Simulation summary

We ran HSE06-D3(BJ) on r2SCAN+rVV10 geometries on PtSSe(Se-Pt-S)/PtSe2, halfway between AbC AcB and AbC BaC, PtSSe on top and its atoms listed from the bottom (stacking listed bottom to top, anions in uppercase, layers strained to a common in-plane lattice constant) (remark: not checked against measurements; sensitive to the layer spacing, which this method didn't relax) and found that its relative stacking energy (AbC AcB set to zero) is 41.03 meV per unit cell.
We ran rev-vdW-DF2 on AbC BaC-stacked PtSSe on HfS2, with PtSSe ordered S-Pt-Se from the bottom (stacking listed bottom to top, anions in uppercase, layers strained to a common in-plane lattice constant) (remark: not checked against measurements; sensitive to the choice of valence shells) and found that its relative stacking energy (AbC AcB set to zero) is 7.89 meV per unit cell and its interlayer distance between facing atomic planes is 2.936 Å.
We ran rev-vdW-DF2 on a PtSSe (S-Pt-Se from the bottom) on ZrS2 bilayer in AbC CbA stacking (stacking listed bottom to top, anions in uppercase, layers strained to a common in-plane lattice constant) (remark: not checked against measurements; sensitive to the choice of valence shells) and found that its relative stacking energy (AbC AcB set to zero) is 80.77 meV per unit cell and its interlayer distance between facing atomic planes is 3.487 Å.
We ran HSE06-D3(BJ) on r2SCAN+rVV10 geometries on AbC BaC-stacked HfSSe on HfSe2, with HfSSe ordered S-Hf-Se from the bottom (stacking listed bottom to top, anions in uppercase, layers strained to a common in-plane lattice constant) (remark: not checked against measurements; sensitive to the layer spacing, which this method didn't relax) and found that its relative stacking energy (AbC AcB set to zero) is 0.01 meV per unit cell.
We ran rev-vdW-DF2 on the AbC BaC structure of the antiparallel (AP) bilayer with MgCl2 above ZrS2 (stacking listed bottom to top, anions in uppercase, layers strained to a common in-plane lattice constant) (remark: not checked against measurements) and found that its relative stacking energy (AbC AcB set to zero) is 8.25 meV per unit cell, its interlayer distance between facing atomic planes is 3.103 Å, its dipole potential step (upper vacuum relative to lower vacuum) is 80.1 mV, its interlayer shear frequency ω_S in the rigid-layer model is 16.4 cm⁻¹ and its ω_LBM (rigid layers) is 40.8 cm⁻¹.
When the AbC BaC structure of the antiparallel (AP) bilayer with MgBr2 above SnSe2 (stacking listed bottom to top, anions in uppercase, layers strained to a common in-plane lattice constant) is calculated with r2SCAN+rVV10 (remark: not checked against measurements), the relative stacking energy (AbC AcB set to zero) is 0.81 meV per unit cell, the interlayer distance between facing atomic planes is 3.286 Å, the dipole potential step (upper vacuum relative to lower vacuum) is 114.2 mV, the interlayer shear frequency ω_S in the rigid-layer model is 13.9 cm⁻¹, the ω_LBM (rigid layers) is 28.0 cm⁻¹ and the interlayer electron transfer (bottom to top) is -2.97 ×10¹² cm⁻².
We ran r2SCAN+rVV10 on AbC BaC-stacked ZrSSe on PtSe2, with ZrSSe ordered Se-Zr-S from the bottom (stacking listed bottom to top, anions in uppercase, layers strained to a common in-plane lattice constant) (remark: not checked against measurements) and found that its relative stacking energy (AbC AcB set to zero) is -16.36 meV per unit cell, its interlayer distance between facing atomic planes is 3.086 Å, its dipole potential step (upper vacuum relative to lower vacuum) is 24.5 mV, its interlayer shear frequency ω_S in the rigid-layer model is 16.5 cm⁻¹, its ω_LBM (rigid layers) is 31.0 cm⁻¹ and its interlayer electron transfer (bottom to top) is 0.77 ×10¹² cm⁻².
We ran r2SCAN+rVV10 on an antiparallel bilayer of CdI2-type ZnBr2 in AbC CbA stacking (stacking notation starts at the bottom, capitals mark anions) (remark: not checked against measurements) and found that its relative stacking energy (AbC AcB set to zero) is 53.67 meV per unit cell and its interlayer distance between facing atomic planes is 3.860 Å.
When AbC BaC-stacked SnSSe on HfSe2, with SnSSe ordered S-Sn-Se from the bottom (stacking listed bottom to top, anions in uppercase, layers strained to a common in-plane lattice constant) is calculated with r2SCAN+rVV10 (remark: not checked against measurements), the relative stacking energy (AbC AcB set to zero) is 7.93 meV per unit cell, the interlayer distance between facing atomic planes is 3.132 Å, the dipole potential step (upper vacuum relative to lower vacuum) is 203.8 mV, the interlayer shear frequency ω_S in the rigid-layer model is 13.1 cm⁻¹, the ω_LBM (rigid layers) is 27.6 cm⁻¹ and the interlayer electron transfer (bottom to top) is 3.30 ×10¹² cm⁻².
We ran HSE06-D3(BJ) on r2SCAN+rVV10 geometries on an antiparallel bilayer of CdI2-type ZnBr2 on SnS2 midway between AbC AcB and AbC BaC stacking (stacking listed bottom to top, anions in uppercase, layers strained to a common in-plane lattice constant) (remark: not checked against measurements; sensitive to the layer spacing, which this method didn't relax) and found that its relative stacking energy (AbC AcB set to zero) is 17.42 meV per unit cell.
We ran LDA on a bilayer of ZrSSe (S-Zr-Se from the bottom) midway between AbC AcB and AbC BaC stacking (stacking notation starts at the bottom, capitals mark anions) (remark: not checked against measurements) and found that its relative stacking energy (AbC AcB set to zero) is 8.49 meV per unit cell, its interlayer distance between facing atomic planes is 2.979 Å and its dipole potential step (upper vacuum relative to lower vacuum) is -124.9 mV.
We ran r2SCAN+rVV10 on a bilayer of PtSSe (Se-Pt-S from the bottom) on PtSSe (S-Pt-Se from the bottom) midway between AbC AcB and AbC BaC stacking (stacking notation starts at the bottom, capitals mark anions) (remark: not checked against measurements) and found that its relative stacking energy (AbC AcB set to zero) is 20.40 meV per unit cell and its interlayer distance between facing atomic planes is 3.237 Å.
We ran r2SCAN+rVV10 on an antiparallel bilayer of CdI2-type ZnBr2 on HfSe2 with its upper layer shifted 5/12 of the cell's long diagonal from AbC CbA stacking (sites lettered from the bottom, anions upper-case, strained to a shared lattice, AbC AcB at 1/3) (remark: not checked against measurements) and found that its relative stacking energy (AbC AcB set to zero) is 8.30 meV per unit cell, its interlayer distance between facing atomic planes is 3.286 Å and its dipole potential step (upper vacuum relative to lower vacuum) is 95.8 mV.
When an antiparallel bilayer of CdI2-type ZnBr2 on SnSe2 with its upper layer shifted 5/12 of the cell's long diagonal from AbC CbA stacking (sites lettered from the bottom, anions in capitals, strained to a common lattice, AbC AcB is at 1/3) is calculated with r2SCAN+rVV10 (remark: not checked against measurements), the relative stacking energy (AbC AcB set to zero) is 7.53 meV per unit cell, the interlayer distance between facing atomic planes is 3.325 Å and the dipole potential step (upper vacuum relative to lower vacuum) is 92.8 mV.
We ran optB86b-vdW on a HfSSe (Se-Hf-S from the bottom) on SnS2 bilayer in AbC CbA stacking (stacking listed bottom to top, anions in uppercase, layers strained to a common in-plane lattice constant) (remark: not checked against measurements; sensitive to the choice of valence shells) and found that its relative stacking energy (AbC AcB set to zero) is 68.93 meV per unit cell and its interlayer distance between facing atomic planes is 3.645 Å.